With PBE0-D3(BJ), we obtain for the gas-phase reaction VCl3(OEt) → VCl3 + OEt a d(V-O) to the leaving ligand in the reactant of 1.707 angstrom, a sum of Wiberg-Mayer bond orders to the leaving ligand of 1.17, a relaxed force constant of the bond that breaks of 457 N/m, a Bader fragment charge of the leaving ligand before dissociation of -0.38 e and a non-ZPE-corrected dissociation energy to fragments in their unrelaxed geometries of 357 kJ mol⁻¹.
Calculations on a single palladium adatom on one pseudomorphic layer of Pd on Cu(111) with r²SCAN+rVV10 (remark: not checked against measurements; the adatom is metastable, as it's lower once it enters or rearranges the surface; a lower route may have been missed; the added element's arrangement is assumed) yield a ΔE_hop, easy direction of 0.199 eV.
Calculations on the surface step CH3C* + O* → CH2C* + OH* on the (110) face of molybdenum with optB88-vdW//rev-vdW-DF2 (remark: not checked against measurements) yield a reaction energy with each species adsorbed separately of 1.04 eV.
With r²SCAN+rVV10, we obtain for the removal of one surface atom as RuO3(g) on O-adsorbed Ru(10-10) (θ = 8.7 O/nm², initially adsorbate-free surface) (surface area of 0.92 nm² per cell) (remark: not checked against measurements; an upper bound; r2SCAN+rVV10's magnetism here may be an artefact) an energy required for removal at the least strongly held site found, any ligands being taken from the surface of 8.59 eV.
Calculations on the reaction O-H* + MoO2(acac)2 → O-MoO(OH)(acac)2* (MoO2(acac)2 = bis(acetylacetonato)dioxomolybdenum) on β-Si3N4(0001) surface terminated with 6.0 OH nm⁻² and 6.0 NH nm⁻² (1.50 nm² surface unit cell, gas-phase pressure of 10 Pa) with transition-state theory on HSE06-D3(BJ)//r²SCAN+rVV10 (remark: r2SCAN+rVV10 missed its lab check on sticking probabilities; a higher saddle may lie on the way; an unconfirmed saddle; from a constrained structure, not a true saddle; the slab has a lower form; with estimated vibrations) yield a log10 of the rate constant from the adsorbed state in s⁻¹ at 250 °C of -1.4.
With HSE06 (partly with r²SCAN force constants) + T-matrix and Boltzmann transport, we obtain for H on O's site in alpha-Al2O3 in R-3c (charge +1, no free-carrier scattering, averaged over directions) (remark: the same calculation in r2SCAN missed its lab check on dopants that give free carriers; the defect's scattering is probably a little low) a lattice thermal conductivity at 300 K for a defect concentration of 1 × 10¹⁷ cm⁻³ of 37.3 W m⁻¹ K⁻¹, a κph (T = 300 K, n_def = 1 × 10¹⁸ cm⁻³) of 37.3 W m⁻¹ K⁻¹, a phonon contribution to the thermal conductivity at 300 K with 1 × 10¹⁹ defects per cm³ of 37.0 W m⁻¹ K⁻¹, a lattice thermal conductivity κL (300 K, 1e20 defects/cm³) of 34.2 W m⁻¹ K⁻¹ and a phonon heat conductivity for 1 × 10²¹ defects per cubic centimeter at 300 K of 23.2 W m⁻¹ K⁻¹.
With rev-vdW-DF2//r²SCAN+rVV10, we obtain for the reaction H(g) → H(surface) on H-adsorbed Pt(111) (θ = 11.2 H/nm², initially adsorbate-free surface) (surface area of 0.80 nm² per cell) (remark: r2SCAN+rVV10 missed its lab check; r2SCAN+rVV10's magnetism here may be an artefact) an average reaction energy from zero to this coverage of -2.83 eV.
Calculations on substitutional Ca solute on the Rh site at a coherent (111) twin boundary in Rh in Fm-3m, No. 225 with RPBE on r²SCAN geometries (remark: not checked against measurements) yield a ΔE_seg (site adjacent to the fault plane, nearest position, negative = segregation favored) of -0.076 eV and a segregation energy at the lowest-energy site near the fault (negative = bound) of -0.095 eV.
With ωB97M-V/SMD//B3LYP-D4 with no outer waters, we obtain for Fe(C3H5O3)(H2O)4²⁺ (aq) (octahedral, sextet, ligand bound by 1 alcohol O and 1 carboxyl O, protonated at carboxyl O; ligand, in any protonation state: L-lactate) a Wiberg bond order from Fe to the ligand's alcohol O of 0.70, a Wiberg bond index between Fe and the carboxyl O of the ligand of 0.20, a smallest WBI between Fe and a coordinated water molecule of 0.19 and a max. WBI(Fe–OH2) of 0.22.
With r²SCAN + Landauer transport, we obtain for Ti at the grain boundary of a Σ3 (112)[1-10] symmetric tilt bicrystal of fcc Al (substituted for Al, areal solute concentration 2.56 atoms/nm²) (remark: this method missed its lab check on pure metals' clean boundaries; the solute changed the boundary's structure; may not be converged) an increase in resistance-area product over the clean boundary of 0.291 fΩ m², an area-specific resistance of 0.630 fΩ m², an average electron reflection coefficient of 47.1 % and a Landauer conductance per unit area of 0.7480 ×10¹⁵ S/m².
With harmonic transition-state theory on rev-vdW-DF2, we obtain for the reaction Al(N(CH3)2)Br* → AlBr* + N(CH3)2* on Al/Sc-terminated Al3Sc(111) (remark: this method missed its lab check on barriers; no saddle was found on the path) a 200 °C forward rate constant, log10(k/s⁻¹) of 7.3, a 300 °C forward rate constant, log10(k/s⁻¹) of 8.7, a 400 °C forward rate constant, log10(k/s⁻¹) of 9.6 and a log10 of the reverse rate constant in s⁻¹ at 300 °C, per site at unit coverages of 11.6.
With transition-state theory on rev-vdW-DF2//r²SCAN+rVV10, we obtain for MoO2Cl2 adsorbed on a full inhibitor layer of diethyl sulfide (bound by Et2S → C2H5S* + C2H5*; 2.2 per nm²) on pristine TiN(100) (A = 1.78 nm² per cell) (remark: not checked against measurements; with estimated vibrations) an Arrhenius Ea for molecular desorption at 400 °C of 2.42 eV, a decadic logarithm of the molecular desorption rate constant in s⁻¹ at 250 °C of -4.2, a decadic logarithm of the molecular desorption rate constant in s⁻¹ at 400 °C of 1.0 and a decadic logarithm of the molecular desorption rate constant in s⁻¹ at 550 °C of 4.3.
Calculations on an O atom (bonded to 2 In and 2 Zn; 2.86 Å from the defect) at an O vacancy holding two H (charge +2; as one H on metal and a hydroxyl; the missing O was bonded to 2 In and 2 Zn; nearest metals Zn at 2.0 Å, In at 2.1 Å, In at 2.6 Å, Zn at 3.0 Å and Zn at 3.0 Å) in amorphous oxide of In and Zn in the atomic ratio 1:2 with LAK on r²SCAN geometries (remark: such values missed their lab check; a learned potential made the glass) yield a C_Q(¹⁷O) of 1.95 MHz.
Calculations on an O atom (bonded to 3 In; 2.79 Å from the defect) at interstitial H (charge -1; as H on metal; nearest metals Zn at 1.6 Å, Ga at 2.0 Å, Zn at 3.0 Å, Zn at 3.1 Å and In at 3.2 Å) in amorphous InGaZnO4 of low density (5.53 g/cm³) with r²SCAN (remark: such values missed their lab check; a learned potential made the glass; usually not the lowest form at this charge) yield a C_Q(¹⁷O) of 3.25 MHz and an EFG tensor asymmetry of 0.29.
Calculations on the RuH2⁺ (rearranged) + O + 2e⁻ channel in the electron ionization of gas-phase Ru(O)H2 with CCSD(T)//ωB97X-D3(BJ) (remark: not checked against measurements; a large triples correction) yield a thermodynamic threshold energy at 0 K of 12.56 eV.
Calculations on Zn and Ta co-doped wurtzite AlN (16.7% and 8.33% of cation sites, respectively) (cell and ions relaxed to zero stress, single Al36Zn8Ta4N48 SQS cell) with HSE06 on r²SCAN+rVV10 geometries (remark: this method missed its lab check) yield a calculated VBM–CBM gap (counting any defect levels) of 2.7 eV.
Calculations on a C atom (bonded to 3 H and Al; C-Al 2.01 Å) of intact adsorbed AlMe3 on a-SiO2 with OH coverage of 4.1 nm⁻² (at a coverage of 0.69/nm²) with HSE06 ΔSCF on r²SCAN+rVV10 geometries (remark: not checked against measurements; one small patch, and a learned potential made the glass; the surface is metastable, as it has a lower form; at best metastable, as a reacted form is lower) yield a shift in C 1s binding energy from that of C bonded to 3 H and Al in gaseous trimethylaluminum (TMA) of -0.80 eV.
Calculations on an O atom (of a hydroxyl; neighbours Zn at 1.96 Å (which has 4 O), Zn at 2.03 Å (5 O), In at 2.25 Å (5 O); H at 1.040 Å; 1.04 Å from the defect) at an O vacancy holding two H (charge +2; as one H on metal and a hydroxyl; the missing O was bonded to 1 In and 3 Zn; nearest metals Zn at 1.8 Å, In at 2.0 Å, Zn at 2.4 Å, Zn at 2.4 Å and In at 3.6 Å) in amorphous multicomponent oxide with In, Ga and Zn cations in a mole ratio of 5:1:6 with HSE06 ΔSCF on r²SCAN geometries (remark: a learned potential made the glass; includes a lasting rearrangement of the glass; without the cell's charged background, about 0.2 eV higher per unit of positive charge) yield an O 1s core-level binding energy shift relative to the O average in the defect-free film of 0.88 eV.
With LDA on r²SCAN+rVV10 geometries, we obtain for a capacitor stack at 0 V (film: wurtzite ZnO (0001), both electrodes: Ru (0001)) (8 cation planes thick, hcp Ru strained to fit the film, abrupt single-domain model) (remark: the same calculation in HSE06 missed its lab check; carriers spilled into the film in r2SCAN+rVV10, so barriers and fields reflect a pinned band edge, not the interface) a Φn (P pointing away from the interface) of -0.83 eV, a φBn at the interface where P points from the film into the electrode of 0.07 eV, a hole Schottky barrier height with polarization pointing away from the interface of 1.58 eV and an EF − EV at the interface that the polarisation points towards of 0.68 eV.
Calculations on the Si vacancy at the Lomer dislocation in Si in Fd-3m, No. 227 (Burgers vector 1/2⟨110⟩, line along ⟨110⟩, glide plane (001), core structure: 5/7 ring, one defect per 15.4 Å of line) with r²SCAN (remark: this method missed its lab check; the crystal between the cell's cores is strongly sheared) yield a binding energy to the dislocation (positive = attractive) at a Fermi level 0.21 eV above the VBM of 2.09 eV and a binding energy to the dislocation (positive = attractive) at a Fermi level 0.54 eV above the VBM of 2.09 eV.
With transition-state theory on r²SCAN+rVV10 (no better than guessing on published processes), we obtain for the initial uptake of bis(cyclopentadienyl)dimethylhafnium with no inhibitor on pristine Cu(111) against hydroxylated m-ZrO2(-111) carrying 4.5 μ-OH per nm² (precursor partial pressure 10 Pa) (remark: this method missed its lab check on sticking probabilities; first steps on ideal surfaces, not a film's selectivity; the limits are for a further step that takes 1 s or no time; this approach missed its lab check on selectivity; uptake on Cu(111) may be too high) a lower bound on the orders of magnitude by which uptake is faster on Cu(111) than on ZrO2 at 150 °C of -7.4, a lower bound on the orders of magnitude by which uptake is faster on Cu(111) than on ZrO2 at 250 °C of -8.1, a lower bound on the orders of magnitude by which uptake is faster on Cu(111) than on ZrO2 at 350 °C of -6.9, an upper limit of log10(R_Cu(111)/R_ZrO2) for uptake at 150 °C of -2.6, an upper limit of log10(R_Cu(111)/R_ZrO2) for uptake at 250 °C of -2.9 and an upper limit of log10(R_Cu(111)/R_ZrO2) for uptake at 350 °C of -2.6.
Calculations on an O atom (bonded to 4 In; 3.51 Å from the defect) at interstitial H (charge +1; as a hydroxyl; nearest metals Zn at 2.4 Å, Zn at 2.5 Å, In at 2.6 Å, In at 2.7 Å and In at 2.9 Å) in amorphous oxide of In and Zn in the atomic ratio 2:1 with LAK on r²SCAN geometries (remark: such values missed their lab check; a learned potential made the glass) yield a C_Q(¹⁷O) of -2.02 MHz.
With ωB97X-D3(BJ), we obtain for gaseous OsO2F2⁻ (doublet, anion of: difluorodioxoosmium) a charge on the Os atom from Hirshfeld population analysis (HPA) of 0.41 e, a Hirshfeld charge q(O) per atom of -0.35 e, a Hirshfeld charge q(F) per atom of -0.35 e, an integrated spin density on the Os atom (Hirshfeld partitioning) of 0.65, a Hirshfeld spin density on each oxygen atom of 0.12 and a Hirshfeld spin density on each fluorine atom of 0.05.
With r²SCAN, we obtain for an O atom (bonded to 1 In and 2 Ga; to 2 In and 2 Ga without the defect; 2.95 Å from the defect) at interstitial H (charge +1; as a hydroxyl; nearest metals In at 2.5 Å, Zn at 2.5 Å, Zn at 2.5 Å, Ga at 2.7 Å and Ga at 3.0 Å) in amorphous multicomponent oxide with In, Ga and Zn cations in a mole ratio of 3:1:2 (remark: such values missed their lab check; a learned potential made the glass) a C_Q(¹⁷O) of 4.71 MHz and an EFG tensor asymmetry of 0.20.
With ωB97M-V//ωB97X-D3(BJ), we obtain for the gas-phase dissociation Ti(OMe)3(SMe)⁻ → Ti(OMe)3 + SMe⁻ (remark: not checked against measurements) a dissociation energy D_0 of 1.96 eV.
With r²SCAN+rVV10, we obtain for a free-standing (011) film of 8 cation layers cut from polar orthorhombic (Pca21) HfO2 (polar axis c, 1×2 cell, with 1 × (OH⁻ added on the positive face and H⁺ added on the negative face) per 74 Å² cell) (remark: not checked against measurements; sensitive to the arrangement of H; the k-mesh can miss a band edge) an ionisation energy of the positively polarised face of 5.38 eV, an ionization energy (IE) at the face with negative polarization charge of 5.90 eV, an electron affinity E_vac − EC on the side with positive bound polarization charge of 2.32 eV, an EA of the negatively polarized surface of 2.84 eV and a calculated VBM–CBM gap (counting any surface states) of 3.1 eV.
Calculations on single Fe atom on free-standing monolayer 1H-MoTe2 with a single Mo vacancy with r²SCAN+rVV10 (remark: not checked against measurements; the atom falls into the opening, which then holds it; leaving the opening costs more) yield a permeation barrier across the sheet, referenced to the landing site of 0.00 eV.
With optB88-vdW//rev-vdW-DF2, we obtain for CHCHCHCHC* → CHCHCHC* + CH* on Al/Ir-terminated IrAl(110) (remark: not checked against measurements) a reaction energy with each species adsorbed separately of 0.34 eV.
With r²SCAN, we obtain for an In atom (bonded to 5 O; 2.70 Å from the defect) at interstitial H (charge -1; as H on metal; nearest metals Ga at 1.6 Å, Ga at 2.5 Å, In at 2.7 Å, Ga at 2.9 Å and Ga at 3.4 Å) in amorphous In-Ga-Zn oxide (In:Ga:Zn = 1:4:1) (remark: not checked against measurements; a learned potential made the glass; usually not the lowest form at this charge; without the cell's charged background, about 0.2 eV higher per unit of positive charge; with the core hole its sign may differ) an initial-state contribution to the In 1s binding energy shift from the average over In atoms in the defect-free film of -0.09 eV and an In 1s BE shift (initial state only, same atom, defective minus pristine) of 0.22 eV.
Calculations on an atomic Cl adsorbate on the (111)-oriented surface of Ag in Fm-3m, No. 225 (Cl in an hcp hollow at the {100}-microfaceted (A) step of unreconstructed (557), coordinated to 2 step-edge Ag and 1 terrace Ag, terrace width 14.1 Å, Cl spacing 8.6 Å along the step) with PBEsol (remark: not checked against measurements) yield an energy relative to the most stable terrace site of -0.16 eV.
With B2GP-PLYP-D3(BJ)//ωB97X-D3(BJ), we obtain for the gas-phase electron-impact dissociative ionization NiOF + e⁻ → O⁺ + NiF + 2e⁻ (remark: not checked against measurements) a thermodynamic threshold energy at 0 K of 17.58 eV.
With transition-state theory on optB88-vdW//r²SCAN+rVV10, we obtain for the reaction MoO2Cl2 → MoO2Cl* + Cl* on bare (111) face of iridium (1.02 nm² surface unit cell, gas-phase pressure of 10 Pa) (remark: r2SCAN+rVV10 missed its lab check on sticking probabilities; a higher saddle may lie on the way; the adsorbed molecule has a nearly broken bond; the product can fall back, so it assumes a further step that takes 1 s) a log10 of the site-normalised net rate (s⁻¹) at 150 °C, parallel reactions not considered of 2.3, a log10 of the site-normalised net rate (s⁻¹) at 250 °C, parallel reactions not considered of 1.9, a log10 of the site-normalised net rate (s⁻¹) at 350 °C, parallel reactions not considered of 1.2 and a log10 of the site-normalised net rate (s⁻¹) at 450 °C, parallel reactions not considered of -0.7.